DFT results

Within DFT (r2SCAN), fcc Cu(100) surface with one H adatom per surface cell (102 Å² surface supercell) is found to have a mean interatomic distance of bonded Cu–H pairs linking added atoms and substrate of 1.86 Å.